Hf<sub>6</sub>VBi<sub>2</sub> (P31m) / r2SCAN meta-GGA / density of electronic states g(E) within roughly 0.4 eV on either side of the Fermi level: 0.713 states/eV per atom
MgZrPd2 (Fm-3m), (110) surface, 4.6 Å film / r2SCAN+D3(BJ)-ATM / density of electronic states g(E) within roughly 0.2 eV on either side of the Fermi level: 0.804 states/eV per atom
AuAg14Bi (Amm2), neutral Ag vacancy (site 3 of 7), 32-atom cell, from the pure elements / SevenNet-l3i5 (machine-learned potential) / energy of formation: 0.5 eV
RbIrPoO<sub>6</sub> (P312) / r2SCAN meta-GGA / cell length a: 5.429 Å / cell length c: 6.293 Å / density ρ: 6.024 g/cm3 / mean distance to the closest neighbouring atom: 2.059 Å
SmRh (Pm-3m) / TASK / net magnetization: 2.8 Bohr magnetons per atom
SrPd<sub>3</sub>P (C2/m) / r2SCAN-L / density of electronic states g(E) within roughly 0.4 eV on either side of the Fermi level: 0.422 states/eV per atom
In3GaAsSb3 (Cm) / PET-MAD-S 1.6 (machine-learned potential) / atomic volume: 32 A^3/atom
CrAu5 (Cmmm) / r2SCAN+rVV10 / density of electronic states g(E) within roughly 0.4 eV on either side of the Fermi level: 0.331 states/eV per atom / maximum spin magnetic moment on a single atom: 3.915 μB
TaPd6Cu5, (010) film, about 12 Å thick ({110} on the underlying tetragonal axes) / HSE06 hybrid DFT / work function: 4.5 eV
Cd2Hg3Zn2Te7 (Cm), Se substituting for Te (site 3 of 7), 1 in 21 / PET-OMat-S (machine-learned potential) / energy of substitution: 0.0 eV
TiZn (P4/mmm) / r2SCAN+rVV10 / atomic volume: 15 A^3/atom
Pd2Te3, (10-10) film, about 11 Å thick, with Se for the outermost Te / optPBE-vdW / work function: 5.3 eV
Mg<sub>4</sub>La<sub>2</sub>PtAg (1 1 0) (Amm2), film 9.7 angstroms in thickness / HSE06 hybrid DFT / theoretical VBM–CBM gap: 0.0 eV
Ge<sub>2</sub>TeSe (P4/mmm) / rev-vdW-DF2 (remark: doubtful) / ΔH<sub>mix</sub> relative to GeTe (Fm-3m) and GeSe (Fm-3m): 32.51 meV/atom
Rb2VCl4Br2 (I4/mmm), (100) surface, 10.6 Å film / r2SCAN meta-GGA / electron affinity χ: 5.9 eV
InGaAlSb3 (P3m1), neutral F interstitial, 36-atom cell, from the pure elements / OFR2 (remark: doubtful: it includes the strain energy of another functional's geometry) / energy of formation: -3.1 eV
Au<sub>2</sub>Ag (I4<sub>1</sub>/amd), neutral Ag-on-Au antisite (AgAu) (next to 4 Ag and 8 Au), cell size N<sub>atoms</sub> = 24 / HSE06 hybrid DFT (remark: doubtful) / density of electronic states g(E) within roughly 0.4 eV on either side of the Fermi level: 0.257 states/eV per atom
MnHfF<sub>6</sub> (R-3), Ta-for-Hf substitution (TaHf), 1 in every 4 substituted / HSE06 hybrid DFT (remark: doubtful) / theoretical maximum bandgap in the neighbourhood of the Fermi energy: 3.255 eV / theoretical HOMO-LUMO gap: 2.280 eV / total spin moment per cell: 21 μB / maximum spin magnetic moment on a single atom: 4.487 μB
Fe<sub>2</sub>AgS<sub>3</sub> (P2<sub>1</sub>/c) / HISS / theoretical VBM–CBM gap: 0.0 eV
Mg4Mo3WN8 (Imm2) / r2SCAN meta-GGA / theoretical VBM–CBM gap: 0.8 eV
PbSn<sub>2</sub>S<sub>3</sub> (P-3m1), Ag-for-Pb substitution (AgPb), 1 in every 4 substituted / DFT (PBEsol) / cell length a: 4.026 Å / cell length c: 10.05 Å / ⟨d<sub>NN</sub>⟩ (dopant site, 6-fold coordination): 2.803 Å / relative change in mean atomic volume: -2.889 %
Cd2STe (Pmn21), (100) surface, 10.9 Å film / r2SCAN+D3(BJ) / electron affinity χ: 3.9 eV
Y2Au2Pb (P42/mnm) / HSE06 hybrid DFT / theoretical VBM–CBM gap: 0.0 eV
Mg<sub>3</sub>Y<sub>3</sub>AgCuZn (P-6), neutral interstitial Zn (Zn<sub>i</sub>), 27-atom supercell, elemental reference states / DFT-LDA (remark: doubtful: it includes the strain energy of another functional's geometry) / energy of formation: 0.2 eV